Computed values

1. Ga3Pd4Sr2Si (space group No. 115): r2SCAN volume per atom 19.6 Å3/atom
2. C13H9NO2 (space group No. 4): r²SCAN+rVV10 average volume of carbon atoms by Bader partitioning 10.2 Å3, average volume of hydrogen atoms by Bader partitioning 6.6 Å3, average volume of oxygen atoms by Bader partitioning 16.0 Å3, average volume of nitrogen atoms by Bader partitioning 10.7 Å3
3. TiCr2K2Se6 (space group No. 12): r²SCAN+rVV10 saturation magnetisation μ_0M_s 0.26 T
4. Au11CuLa (space group No. 12): r2SCAN shortest Cu–Au distance 2.66 Å, NN Au–Au separation 2.75 Å, shortest La–Au distance 3.25 Å
5. Ba3AsN (space group No. 62): r²SCAN+rVV10 Ba 5p orbital occupancy per atom 6.0, centre of gravity of the occupied Ba 5p states with respect to the top of the valence band -13.47 eV, As 4s orbital occupancy per atom 1.8, centre of gravity of the occupied As 4s states with respect to the top of the valence band -9.64 eV, As 4p orbital occupancy per atom 4.8, centre of gravity of the occupied As 4p states with respect to the top of the valence band -1.71 eV
6. PbZn2F6 (space group P-31m): r²SCAN shifted to the HSE06 gap direct optical absorption onset E_onset at 1 μm⁻¹ 6.16 eV, theoretical absorption onset energy minus bandgap 0.48 eV, direct optical absorption onset E_onset at 10 μm⁻¹ 6.41 eV, direct optical absorption coefficient α at λ = 589 nm 0.00 per μm, ideal solar cell efficiency for a 0.5 μm thick absorber with direct absorption only 0.0 %
7. Al4Ir5Ti (space group No. 123): r2SCAN shortest Ir–Al distance 2.57 Å, shortest Ti–Ir distance 2.74 Å
8. Ag2CaSiTe4 (space group No. 23): r²SCAN+rVV10 ρλ product along the least favorable axis 916 ×10⁻¹⁶ Ω m²
9. barium thiosilicate (space group No. 40): r²SCAN+rVV10 bulk modulus B 37 GPa
10. Sr2Rh4GaSn3 (space group P-4m2): r2SCAN σ_abs/V for a small spherical nanoparticle in water at λ = 400–700 nm 26 μm²/μm³, σ_abs/V for a small spherical nanoparticle in water at λ = 700–1350 nm 5.6 μm²/μm³
11. Ga2HgSrCl8 (space group No. 148): r²SCAN+rVV10 average partial charge on strontium by Bader partitioning 1.66 e, average partial charge on mercury by Bader partitioning 0.02 e, average partial charge on gallium by Bader partitioning 1.67 e, average partial charge on chlorine by Bader partitioning -0.63 e
12. CdZnO2 (space group Pc): r2SCAN density of states effective mass for electrons 0.15 mₑ, conduction-band effective DOS at 300 K 1.5e+18 cm⁻³, energy separation between the two lowest conduction bands 4.51 eV, hole effective mass 1.5 mₑ, hole density-of-states effective mass 4.6 mₑ, valence band effective density of states N_v at 300 K 2.5e+20 cm⁻³
13. Al2GaAuCa (space group No. 107): r2SCAN shortest Au–Ga distance 2.57 Å, shortest Au–Al distance 2.59 Å, shortest Ca–Ga distance 3.17 Å
14. Zr2Te4O11Br2 (space group No. 2): r²SCAN+rVV10 effective mass of holes at an angle of 27° to [111] 0.47 mₑ, effective mass of holes at an angle of 19° to [01−1] 1.1 mₑ, effective mass of holes at an angle of 5° to [1−1−1] 1.4 mₑ
15. Sc6O (space group No. 162): r2SCAN (remark: metallic, and in good metals electrons carry most of the heat) κ_el at 300 K from the Wiedemann–Franz relation 10 W m⁻¹ K⁻¹, Pugh's ratio B/G 1.62, longitudinal sound velocity v_L 6.40 km/s, shear-wave speed c_s 3.73 km/s, v_m 4.13 km/s, T_D 447 K, minimum phonon thermal conductivity 1.0 W m⁻¹ K⁻¹
16. Al3Mg (space group No. 194): r2SCAN Al 3p orbital occupancy per atom 2.3, aluminum 3p band centre (filled states only, Fermi level at zero) -3.89 eV